Computed values

When a surface Rh atom (bonded to 9 Rh, and to O of the adsorbate; 0.1 Å above the adsorbate-free surface's top heavy atom; one of 2 alike) beside the adsorbed product of the step MoO2Cl2 → MoO2Cl* + Cl* on clean (111) surface of rhodium (adsorbate coverage of 1.01 per nm²) is calculated with r²SCAN+rVV10 (remark: the product may have lower forms), the shortest Rh-Rh bond distance is 2.65 angstrom, the longest Rh-Rh bond distance is 2.79 angstrom and the distance from surface Rh to the bonded O atom of the adsorbate is 2.10 angstrom.